Relaxed structures from a DFT study of the gas-phase oxygen transfer Mo(CH2CHCHCH2)2 + N2O → MoO(CH2CHCHCH2)2 + N2

They can include metastable forms and fragments. Learned potentials proposed many of the starting structures.

A free molecule (8 C, 12 H, 1 Mo and 1 O atoms, singlet), relaxed in ωB97X-D3(BJ):
22
pbc="F F F"
Mo 0.661 0.92 0.606
C -0.449 -0.692 1.614
H -1.244 -0.576 2.354
H -0.736 -1.317 0.758
C 0.901 -0.729 2.099
H 1.067 -0.469 3.15
C 2.054 -0.697 1.282
H 2.981 -0.413 1.794
C 2.046 -0.621 -0.148
H 2.999 -0.453 -0.654
H 1.352 -1.257 -0.715
C 0.15 1.229 -1.474
H 0.542 2.204 -1.785
H 0.389 0.422 -2.171
C -1.068 1.191 -0.719
H -1.493 2.154 -0.409
C -2.071 0.109 -0.828
H -2.89 0.164 -0.099
C -2.057 -0.914 -1.692
H -2.842 -1.676 -1.676
H -1.279 -1.019 -2.455
O 0.988 2.442 1.169

The products' complex (8 C, 12 H, 1 Mo, 2 N and 1 O atoms, triplet), relaxed in ωB97X-D3(BJ):
24
pbc="F F F"
Mo -0.068 -0.346 -0.484
C -0.372 2.092 0.894
H 0.293 2.399 1.703
H -1.422 1.918 1.14
C 0.111 2.006 -0.424
H 1.114 2.386 -0.641
C -0.684 1.549 -1.523
H -0.25 1.589 -2.526
C -1.847 0.777 -1.28
H -2.358 0.324 -2.135
H -2.502 1.004 -0.433
C 1.156 -0.568 1.372
H 0.526 -0.155 2.168
H 2.199 -0.243 1.427
C 0.898 -1.908 0.93
H 1.726 -2.521 0.559
C -0.402 -2.341 0.647
H -0.512 -3.277 0.089
C -1.528 -1.465 0.778
H -2.491 -1.823 0.404
H -1.611 -0.842 1.68
N 3.902 -0.19 -1.097
N 3.436 0.733 -1.447
O 0.686 -1.096 -1.804

The reactants' complex (8 C, 12 H, 1 Mo, 2 N and 1 O atoms, triplet), relaxed in ωB97X-D3(BJ):
24
pbc="F F F"
Mo 0.288 -0.035 -0.112
C -0.324 1.555 1.362
H 0 1.516 2.405
H -1.409 1.629 1.23
C 0.543 2.189 0.429
H 1.529 2.547 0.739
C 0.267 2.068 -0.941
H 1.022 2.378 -1.669
C -0.92 1.341 -1.316
H -1.037 1.112 -2.38
H -1.864 1.589 -0.818
C -0.038 -1.225 1.696
H -1.089 -1.217 2.005
H 0.662 -1.064 2.522
C 0.378 -2.143 0.669
H 1.344 -2.655 0.698
C -0.404 -2.205 -0.497
H -0.012 -2.742 -1.367
C -1.514 -1.334 -0.629
H -2.003 -1.274 -1.603
H -2.177 -1.163 0.226
N 1.735 -0.433 -1.842
N 2.602 -0.346 -1.048
O 2.423 -0.088 0.241
